Simulation summary

At the MACE-MPA-0 (machine-learned potential) level, MoGeSi (C2/m) shows a GH of 148.0 GPa, a Hill-averaged Young's modulus of 352.1 GPa, a νH of 0.190, a polycrystalline longitudinal sound velocity of 7.172 km s⁻¹, a vt (polycrystal) of 4.438 km s⁻¹ and a Debye temperature derived from elastic moduli of 597.7 K.
According to DFT (PBEsol), a (0 0 1)-oriented surface of Au (gold) (4.2 Å slab) has a near-Fermi-level density of states (DOS, window half-width ≈ 0.2 eV) of 0.321 states/eV per atom.
At the hybrid DFT (HSE06) level, a 2D slab of BiSbBr6 shows an E_vac − E_CBM of 4.20 eV.
According to DFT (PBEsol), the (100) surface of Hf4CP4 (I4/mmm) (9.1 Å film) has an E_vac − E_CBM of 4.34 eV.
According to r2SCAN+D3(BJ), BiSb3STe5 (Cm) (remark: doubtful: it includes the strain energy of another functional's geometry) has a heat of formation of -0.12 eV per atom.
According to PW91, Ge4Si (C2/m) has a calculated E_LUMO − E_HOMO of 0.126 eV.
According to DFT-LDA, FeNiB2 (Pmn21) has a lattice constant a of 3.053 Å, a cell length b of 5.053 Å, a c lattice constant of 3.903 Å, a volumetric mass density of 7.511 g/cc, a nearest-neighbor distance averaged over all atoms of 1.946 Å and a shortest interatomic distance of 1.841 Å.
At the DFT (r2SCAN) level, a (11-20)-oriented surface of IrCuAl4 (R-3m) (8.3 Å slab) (remark: doubtful: it includes the strain energy of another functional's geometry) shows a γ_surf of 1.51 J/m².